r2SCAN run on pyrite-type PtSb2 in Pa-3, +2% biaxial strain in the (001) plane finished: density of states within about 0.4 eV of the Fermi level = 0.170 states/eV per atom, energy relative to the unstrained cell = 14.91 meV/atom, mean in-plane stress, positive in tension = 4.975 GPa
r2SCAN run on trigonal AuCuSn2 in P3m1, under biaxial strain of -2.4% in the (0001) plane finished: density of states within about 0.4 eV of the Fermi level = 0.315 states/eV per atom, mean in-plane stress, positive in tension = -4.272 GPa
PBEsol run on tetragonal TiMo3Co8 in P-4m2, under biaxial strain of -1% in the (001) plane finished: density of states within about 0.4 eV of the Fermi level = 1.583 states/eV per atom, spin polarisation near the Fermi level = -9.83 %, largest spin moment on one atom = 0.445 μB, energy relative to the unstrained cell = 3.405 meV/atom, mean in-plane stress, positive in tension = -4.415 GPa
PBEsol run on cubic Co9S8 in Fm-3m, under biaxial strain of +1.5% in the (110) plane finished: density of states within about 0.4 eV of the Fermi level = 0.422 states/eV per atom, energy relative to the unstrained cell = 4.482 meV/atom, mean in-plane stress, positive in tension = 3.728 GPa
PBEsol run on orthorhombic Ta2MoS8 in Cmmm finished: density of states within about 0.4 eV of the Fermi level = 0.531 states/eV per atom
LDA run on orthorhombic Ir3O8 in Cmmm finished: density of states within about 0.4 eV of the Fermi level = 0.669 states/eV per atom
rev-vdW-DF2 run on hexagonal AlBAs2 in P-62m finished: density of states within about 0.4 eV of the Fermi level = 0.127 states/eV per atom
PBEsol run on hexagonal LiNbO2 in P-6m2 (remark: doubtful) finished: density of states within about 0.4 eV of the Fermi level = 0.459 states/eV per atom
r2SCAN run on orthorhombic ZrNbO4 in P21212, lattice fixed to that of ZrTiO4 (remark: doubtful: a missing or small moment may come from starting with too little spin, or none) finished: density of states within about 0.4 eV of the Fermi level = 0.503 states/eV per atom
rev-vdW-DF2 run on hexagonal AlBP2 in P-62m (remark: doubtful) finished: density of states within about 0.4 eV of the Fermi level = 0.085 states/eV per atom
TPSS run on orthorhombic Ti3Pt2CuAl6 in Imm2, under biaxial strain of +3% in the (010) plane finished: density of states within about 0.4 eV of the Fermi level = 0.551 states/eV per atom, energy relative to the unstrained cell = 16.66 meV/atom, mean in-plane stress, positive in tension = 5.899 GPa
LDA run on trigonal Cu3Se2Te in P3m1, under biaxial strain of +1% in the (0001) plane finished: density of states within about 0.4 eV of the Fermi level = 0.345 states/eV per atom